First-principles data

yttrium orthoscandate (space group Imma) was studied in PBE (remark: doubtful: it includes the strain energy of another functional's geometry), where its E_form equals -3.49 eV atom⁻¹. Within PBEsol, TiTaC₂ (space group P4/mmm) is found to have an E_form of -0.86 eV atom⁻¹. Ge₂SbGaTe₅ (space group P3m1) was studied in LDA, where its E_form equals -0.11 eV atom⁻¹. Within r²SCAN, SnPdAg₂ (space group Pm) is found to have an E_form of -0.16 eV atom⁻¹. ordered Zr₀.₅Hf₀.₅O₂ (space group P4̄m2) was studied in PBE (remark: doubtful: it includes the strain energy of another functional's geometry), where its E_form equals -3.41 eV atom⁻¹. Within PBEsol, AlGaP2O8 (space group C2) is found to have an E_form of -2.43 eV atom⁻¹. CrPI (space group P6̄m2) was studied in rev-vdW-DF2, where its E_form equals -0.09 eV atom⁻¹. Al₂CdSiO₆ (space group P3̄m1) was studied in MACE-MPA-0+D3(BJ) (machine-learned potential), where its E_form equals -2.41 eV atom⁻¹.